r2SCAN+rVV10 predicts that Ir2 Pt1 Te6 [No. 12] has a 11 component of the elastic stiffness tensor in Voigt notation of 195 GPa, a 12 component of the elastic stiffness tensor in Voigt notation of 70.2 GPa, a 13 component of the elastic stiffness tensor in Voigt notation of 77.6 GPa, a 22 component of the elastic stiffness tensor in Voigt notation of 175 GPa, a 23 component of the elastic stiffness tensor in Voigt notation of 57.7 GPa and a 33 component of the elastic stiffness tensor in Voigt notation of 98.2 GPa.
DFT-r2SCAN predicts that C1 Sc2 Sn1 Zr1 [No. 123] has a 11 component of the elastic stiffness tensor in Voigt notation of 240 GPa, a 12 component of the elastic stiffness tensor in Voigt notation of 50.7 GPa, a 13 component of the elastic stiffness tensor in Voigt notation of 54.9 GPa, a 33 component of the elastic stiffness tensor in Voigt notation of 277 GPa, a 44 component of the elastic stiffness tensor in Voigt notation of 76.7 GPa and a 66 component of the elastic stiffness tensor in Voigt notation of 83.4 GPa.
DFT-r2SCAN gives Al3 Cu2 Rh1 [No. 164] a 11 component of the elastic stiffness tensor in Voigt notation of 287 GPa, a 12 component of the elastic stiffness tensor in Voigt notation of 113 GPa, a 13 component of the elastic stiffness tensor in Voigt notation of 83.8 GPa, a 33 component of the elastic stiffness tensor in Voigt notation of 314 GPa, a 44 component of the elastic stiffness tensor in Voigt notation of 61.1 GPa and a 14 component of the elastic stiffness tensor in Voigt notation of 32.8 GPa.
r2SCAN+rVV10 gives Ir1 Rh1 Sr6 [No. 38] a 11 component of the elastic stiffness tensor in Voigt notation of 37.5 GPa, a 12 component of the elastic stiffness tensor in Voigt notation of 18.1 GPa, a 13 component of the elastic stiffness tensor in Voigt notation of 10.9 GPa, a 22 component of the elastic stiffness tensor in Voigt notation of 53.9 GPa, a 23 component of the elastic stiffness tensor in Voigt notation of 17.3 GPa and a 33 component of the elastic stiffness tensor in Voigt notation of 28.4 GPa.
r2SCAN+U gives K3Fe2O4 [Fdd2] a 44 component of the elastic stiffness tensor in Voigt notation of 32.2 GPa, a 55 component of the elastic stiffness tensor in Voigt notation of 35.6 GPa and a 66 component of the elastic stiffness tensor in Voigt notation of 35.5 GPa.
DFT-r2SCAN predicts that La3Zn8 [Immm] has a 44 component of the elastic stiffness tensor in Voigt notation of 32.0 GPa, a 55 component of the elastic stiffness tensor in Voigt notation of 29.2 GPa and a 66 component of the elastic stiffness tensor in Voigt notation of 20.6 GPa.
r2SCAN+rVV10 predicts that Al1 H4 K1 O14 P4 [No. 2] has a 45 component of the elastic stiffness tensor in Voigt notation of -14.7 GPa, a 46 component of the elastic stiffness tensor in Voigt notation of 7.5 GPa and a 56 component of the elastic stiffness tensor in Voigt notation of 8.3 GPa.
r2SCAN+U+rVV10 gives CrF₅ (chromium pentafluoride) [No. 4] a 46 component of the elastic stiffness tensor in Voigt notation of 0.1 GPa.
DFT-r2SCAN predicts that Bi1 Pt6 Sn1 [No. 123] has a 11 component of the elastic stiffness tensor in Voigt notation of 242 GPa, a 12 component of the elastic stiffness tensor in Voigt notation of 169 GPa, a 13 component of the elastic stiffness tensor in Voigt notation of 175 GPa, a 33 component of the elastic stiffness tensor in Voigt notation of 241 GPa, a 44 component of the elastic stiffness tensor in Voigt notation of 43.5 GPa and a 66 component of the elastic stiffness tensor in Voigt notation of 32.6 GPa.
DFT-r2SCAN predicts that Ag2Au8Al [C2/m] has a 44 component of the elastic stiffness tensor in Voigt notation of 32.6 GPa, a 55 component of the elastic stiffness tensor in Voigt notation of 14.5 GPa, a 66 component of the elastic stiffness tensor in Voigt notation of 34.4 GPa, a 15 component of the elastic stiffness tensor in Voigt notation of -5.7 GPa, a 25 component of the elastic stiffness tensor in Voigt notation of -2.6 GPa and a 35 component of the elastic stiffness tensor in Voigt notation of 10.7 GPa.
DFT-r2SCAN gives Ir2 Ti1 Zn1 [No. 225] a 11 component of the elastic stiffness tensor in Voigt notation of 366 GPa, a 12 component of the elastic stiffness tensor in Voigt notation of 192 GPa and a 44 component of the elastic stiffness tensor in Voigt notation of 146 GPa.
r2SCAN+rVV10 predicts that As1 Ga3 Se3 [No. 8] has a 11 component of the elastic stiffness tensor in Voigt notation of 98.0 GPa, a 12 component of the elastic stiffness tensor in Voigt notation of 13.1 GPa, a 13 component of the elastic stiffness tensor in Voigt notation of 21.9 GPa, a 22 component of the elastic stiffness tensor in Voigt notation of 110 GPa, a 23 component of the elastic stiffness tensor in Voigt notation of 28.5 GPa and a 33 component of the elastic stiffness tensor in Voigt notation of 88.1 GPa.
DFT-r2SCAN predicts that As3 P2 Sb1 Sc6 [No. 12] has a 44 component of the elastic stiffness tensor in Voigt notation of 81.7 GPa, a 55 component of the elastic stiffness tensor in Voigt notation of 51.3 GPa, a 66 component of the elastic stiffness tensor in Voigt notation of 47.6 GPa, a 15 component of the elastic stiffness tensor in Voigt notation of 16.5 GPa, a 25 component of the elastic stiffness tensor in Voigt notation of -7.8 GPa and a 35 component of the elastic stiffness tensor in Voigt notation of -7.3 GPa.
DFT-r2SCAN gives Mn1 P1 V1 [No. 189] a 11 component of the elastic stiffness tensor in Voigt notation of 301 GPa, a 12 component of the elastic stiffness tensor in Voigt notation of 74.0 GPa, a 13 component of the elastic stiffness tensor in Voigt notation of 108 GPa, a 33 component of the elastic stiffness tensor in Voigt notation of 283 GPa and a 44 component of the elastic stiffness tensor in Voigt notation of 131 GPa.
DFT-r2SCAN gives CaIrSn5 [P4/mmm] a 11 component of the elastic stiffness tensor in Voigt notation of 111 GPa, a 12 component of the elastic stiffness tensor in Voigt notation of 52.5 GPa, a 13 component of the elastic stiffness tensor in Voigt notation of 53.9 GPa, a 33 component of the elastic stiffness tensor in Voigt notation of 91.0 GPa, a 44 component of the elastic stiffness tensor in Voigt notation of 21.9 GPa and a 66 component of the elastic stiffness tensor in Voigt notation of 30.8 GPa.
DFT-r2SCAN predicts that Co1 In1 Y1 [No. 12] has a 46 component of the elastic stiffness tensor in Voigt notation of 5.9 GPa.
r2SCAN+rVV10 predicts that C₁₄H₁₁CdClN₄S [No. 2] has a 44 component of the elastic stiffness tensor in Voigt notation of 6.7 GPa, a 55 component of the elastic stiffness tensor in Voigt notation of 7.8 GPa, a 66 component of the elastic stiffness tensor in Voigt notation of 5.1 GPa, a 14 component of the elastic stiffness tensor in Voigt notation of -2.4 GPa, a 15 component of the elastic stiffness tensor in Voigt notation of 3.6 GPa and a 16 component of the elastic stiffness tensor in Voigt notation of -2.3 GPa.
r2SCAN+U predicts that Ni1 O24 P6 V5 [No. 1] has a 45 component of the elastic stiffness tensor in Voigt notation of -5.8 GPa, a 46 component of the elastic stiffness tensor in Voigt notation of -2.9 GPa and a 56 component of the elastic stiffness tensor in Voigt notation of 9.1 GPa.
r2SCAN+rVV10 gives ordered CaTe₀.₈S₀.₂ [No. 71] a 11 component of the elastic stiffness tensor in Voigt notation of 83.4 GPa, a 12 component of the elastic stiffness tensor in Voigt notation of 15.4 GPa, a 13 component of the elastic stiffness tensor in Voigt notation of 35.8 GPa, a 22 component of the elastic stiffness tensor in Voigt notation of 101 GPa, a 23 component of the elastic stiffness tensor in Voigt notation of 15.6 GPa and a 33 component of the elastic stiffness tensor in Voigt notation of 83.3 GPa.
DFT-r2SCAN gives Al2 Ni3 Pt4 [No. 12] a 44 component of the elastic stiffness tensor in Voigt notation of 96.3 GPa, a 55 component of the elastic stiffness tensor in Voigt notation of 66.7 GPa, a 66 component of the elastic stiffness tensor in Voigt notation of 103 GPa, a 15 component of the elastic stiffness tensor in Voigt notation of 32.7 GPa, a 25 component of the elastic stiffness tensor in Voigt notation of -1.8 GPa and a 35 component of the elastic stiffness tensor in Voigt notation of -21.6 GPa.
DFT-r2SCAN predicts that Mn2AgAl3 [P4/mmm] has a 11 component of the elastic stiffness tensor in Voigt notation of 205 GPa, a 12 component of the elastic stiffness tensor in Voigt notation of 37.2 GPa, a 13 component of the elastic stiffness tensor in Voigt notation of 79.8 GPa, a 33 component of the elastic stiffness tensor in Voigt notation of 128 GPa, a 44 component of the elastic stiffness tensor in Voigt notation of 78.2 GPa and a 66 component of the elastic stiffness tensor in Voigt notation of 72.5 GPa.
r2SCAN+rVV10 predicts that C₁₀H₁₄CdN₄O₄ [No. 2] has a 45 component of the elastic stiffness tensor in Voigt notation of 0.6 GPa, a 46 component of the elastic stiffness tensor in Voigt notation of -1.2 GPa and a 56 component of the elastic stiffness tensor in Voigt notation of 2.7 GPa.
DFT-r2SCAN gives Au1 Cu3 Hf2 [No. 99] a 11 component of the elastic stiffness tensor in Voigt notation of 170 GPa, a 12 component of the elastic stiffness tensor in Voigt notation of 154 GPa, a 13 component of the elastic stiffness tensor in Voigt notation of 125 GPa, a 33 component of the elastic stiffness tensor in Voigt notation of 237 GPa, a 44 component of the elastic stiffness tensor in Voigt notation of 60.7 GPa and a 66 component of the elastic stiffness tensor in Voigt notation of 113 GPa.
DFT-r2SCAN predicts that Cs1 F6 Mg1 Sc1 [No. 74] has a 44 component of the elastic stiffness tensor in Voigt notation of 30.6 GPa, a 55 component of the elastic stiffness tensor in Voigt notation of 36.8 GPa and a 66 component of the elastic stiffness tensor in Voigt notation of 30.2 GPa.